Computed values

When neutral Al on the Sb site in ordered In$_{0.75}$Al$_{0.25}$As$_{0.75}$Sb$_{0.25}$ (space group Pmm2) (32-atom cell) is calculated with GGA-PBEsol (remark: doubtful: the moment doesn't fit the electron count, so bands are partly filled on this k-mesh), the calculated electronic gap between occupied and empty levels is 0.000 eV.